| formula | space group | system | theory | remark | result |
|---|---|---|---|---|---|
| VMnGaC | P-3m1 | neutral Mn vacancy, 32-atom cell | GGA-PBEsol | - | electronic DOS in a window of about ±0.4 eV centered on the Fermi energy 0.607 states/eV per atom; spin polarization ratio near the Fermi energy 5.92 %; total magnetization of the cell 13.94 μB; highest spin moment of any atom 2.017 μB |
| Zn₄Au₅Ge | P4/mmm | (101) slab, 6.3 Å film | HSE | - | electronic DOS in a window of about ±0.2 eV centered on the Fermi energy 0.318 states/eV per atom |
| Sr₂OBr₂ | Ibam | N(O), 1 in 6 | r²SCAN | doubtful | highest spin moment of any atom 0.799 μB |
| AlSc₆N₇ | C2/m | V(N)× (site 4 of 4), 42-atom cell | HSE | - | calculated largest eigenvalue gap in the neighborhood of the Fermi level 0.869 eV; calculated occupied-unoccupied gap 0.000 eV |
| SnGe5 | Pmm2 | neutral Sn vacancy, 24-atom cell | r2SCAN+SOC | - | electronic DOS in a window of about ±0.4 eV centered on the Fermi energy 0.217 states/eV per atom |
| VW4Si3 | I4/mcm | - | r2SCAN+SOC | - | ΔE_f -0.3 eV/atom |
| Ni₄NbTaZr₂Ge₈ | I4mm | - | r²SCAN | - | mass density 8.552 g/cm^3; average nearest-neighbour interatomic distance 2.530 Å; unit-cell parameter a 5.260 Å; c-axis length 17.86 Å; average distance between Nb and its 12 nearest neighbours 2.823 Å; average distance between Ta and its 12 nearest neighbours 2.818 Å |
| InY₄S₃ | I4/mmm | - | r²SCAN | - | volume 23 Å3/atom |
| Pd6SnTe2 | P-62m | (10-10) surface, 6.4 Å film | GGA-PBEsol | - | work function φ 4.6 eV |
| Al₂Cu₄Zr₃ | C2/m | - | MACE-MPA-0 (machine-learned potential) | without LO-TO splitting | maximum zone-center phonon frequency (no LO-TO splitting) 294 1/cm |
| SrPt2Ge | P63/mmc | (10-10) surface, 11.3 Å film | v2-sregTM | - | electronic DOS in a window of about ±0.2 eV centered on the Fermi energy 0.480 states/eV per atom |
| B₅P₂AsSb₂ | C2 | (100) slab, 15.3 Å film | SCAN | - | ionization energy 5.0 eV |
| AuPtLaSi₂ | P4/nmm | (100) slab, 10.8 Å film | HSE | - | electronic DOS in a window of about ±0.2 eV centered on the Fermi energy 0.381 states/eV per atom |
| Au₂SrSiSe₄ | I222 | - | HISS | - | calculated E_g 2.1 eV |
| Co2PtTe6 | P-31m | (10-10) surface, 11.6 Å film | r²SCAN | - | average nearest-neighbour interatomic distance 2.495 Å; distance between the top and bottom atomic planes of the slab 10.14 Å; closest atom–atom distance 2.421 Å |
| Al₇Ag₅ | P2/m | Ag(Al)× (next to 2 Ag and 10 Al), 24-atom cell, Al-rich | GGA-PBEsol | doubtful | defect formation enthalpy ΔH_f 0.0 eV |